| crystal | symmetry | system | theory | remark | result |
|---|---|---|---|---|---|
| reaction HfCp(NH)Cl3* → HfCpCl3* + NH* on Hf/N-terminated HfN(100) | - | - | harmonic transition-state theory on r2SCAN+rVV10//rev-vdW-DF2 | the same calculation in rev-vdW-DF2 missed its lab check on barriers | 200 °C forward rate constant, log10(k/s⁻¹) -10.0; 300 °C forward rate constant, log10(k/s⁻¹) -6.1; 400 °C forward rate constant, log10(k/s⁻¹) -3.4; log10 k<sub>b</sub> (s⁻¹ per site, unit coverages) at 300 °C 6.0 |
| yttrium aluminum nitride (YAl<sub>3</sub>N<sub>4</sub>) | Cm, #8 | Si replacing N (SiN), atomically ordered alloy, substitution at the 2a Wyckoff site, 4 neighbouring Al atoms, average site–Al distance 2.02 Å | hybrid DFT (HSE06) | a lower state may be missing; a charge may not be stable; the host's gap may be too narrow; not checked against measurements | (+4/+3) charge transition level above the VBM 1.62 eV; (+4/+3) charge transition level below the CBM 2.11 eV |
| the aqueous cleavage of the Ge-O bond of GeF3-OSiH3 (a cluster model of SiGe's oxide) by HCl | - | 3 further explicit waters, etchant at 1 mol/L, its parts already together, associative path | ωB97M-V/C-PCM//B3LYP-D4 | this method missed its lab check; the change with temperature is unreliable | common logarithm of the transition-state theory (TST) rate per bond per second with 1 molar pre-associated etchant at 80 °C 6.4 |
| amorphous In-Zn oxide (In:Zn = 1:5) | - | O atom (neighbours Zn at 1.95 Å (which has 4 O), Zn at 1.96 Å (4 O), Zn at 2.15 Å (4 O), In at 2.18 Å (6 O); 2.9 Å from the defect) at an O vacancy holding one H (charge +1; as H on metal; the missing O was bonded to 2 In and 2 Zn; nearest metals Zn at 2.0 Å, Zn at 2.0 Å, In at 2.2 Å, In at 2.9 Å and Zn at 3.2 Å) | LAK ΔSCF on r2SCAN geometries | not checked against measurements; a learned potential made the glass; without the cell's charged background, about 0.2 eV higher per unit of positive charge | O 1s chemical shift in binding energy, referenced to the average of all O sites in the defect-free film 0.05 eV |